Simulation summary

According to r2SCAN+U, LiFe2GaRh2O8 (P212121) has a density of 5.94 g/cm³ and an energy above competing phases of 7 meV/atom. According to DFT (r2SCAN), trigonal MgWSiO<sub>6</sub> (No. 149) has a calculated least direct gap of 3.23 eV.